monoclinic BaSrBi4O12 in P2/m / DFT (PBEsol) / ⟨d⟩ from the Bi site to its 6 NNs: 2.118 Å
Ni3Sn3Bi in Cm / DFT (PBE) / ⟨d⟩ from the Bi site to its 6 NNs: 2.829 Å
Ge2Bi2SeTe4 in Cm / DFT (PBEsol) / ⟨d⟩ from the Bi site to its 6 NNs: 3.060 Å
Nb4SbAsBi2 in Pc / DFT (PBEsol) / ⟨d⟩ from the Bi site to its 6 NNs: 2.830 Å
Sn2Bi2Se5 in Cm / DFT (r2SCAN) / ⟨d⟩ from the Bi site to its 6 NNs: 2.974 Å